DFT results

Task: estimate the HSE06 on r2SCAN geometries result for an O atom (bonded to 4 Zn; 2.95 Å from the defect) at an O vacancy with one H 2.1 Å away (charge -1; as H on metal; the missing O was bonded to 1 Ga and 2 Zn; the metals nearest to the vacant site are Ga at 1.4 Å, Zn at 1.7 Å, Zn at 1.7 Å, Zn at 2.9 Å and Ga at 3.2 Å) in amorphous Ga-Zn oxide (Ga:Zn = 1:5) (remark: such values missed their lab check; a learned potential made the glass; metals trap two of the electrons, and in HSE06 such forms are almost never as stable as charge +1).
Answer: nuclear quadrupole coupling constant C_Q of ¹⁷O 3.12 MHz

Task: estimate the DD-PBE0 on HSE06 geometries result for a C–Al defect pair (C_i–Al_C) in cubic diamond (C) (charge -2, spin 1/2, about Cs symmetry, nucleus: C with 3 C at 1.32 to 1.44 Å and 1 Al at 2.04 Å, part of the defect, 1.32 Å from the atom with the most spin).
Answer: isotropic ¹³C hyperfine coupling constant -23.8 MHz, ¹³C anisotropic hyperfine parameter b (A∥ = a + 2b) -2.19 MHz and Voronoi spin population of the atom 0.002 electrons